Calculated properties

Crystal  Space group  Functional  Remark  Energy of mixing from Ca3SeC3 and Ca3SeSi3 in the Cmmm structure [meV/atom]
Ca3SeSi2C  Cmmm  HISS  doubtful: the cell and its end members may not have kept one structure  35.22